{"compound": "2H-AlN", "system": "Sr at the Al position (Sr(Al)), charge 0, spin 1/2, about Cs symmetry, nucleus: Al with 4 N at 1.87 to 1.90 Å, 3.19 Å from the atom with the most spin", "method": "HSE06 hybrid DFT", "remark": "the isotropic part lacks core polarization", "isotropic ²⁷Al HFCC [MHz]": 1.38, "²⁷Al anisotropic hyperfine constant b (A∥ = a + 2b) [MHz]": 0.72}